DFT results

1. Ge segregated at the Σ9 (114)[1-10] symmetric tilt grain boundary in bcc Mo, solute at the Mo site with the most free volume, 1 atom per 0.84 nm²: r²SCAN (remark: this method missed its lab check) segregation energy from substitutional solution in bulk molybdenum (negative when the solute is bound) -0.11 eV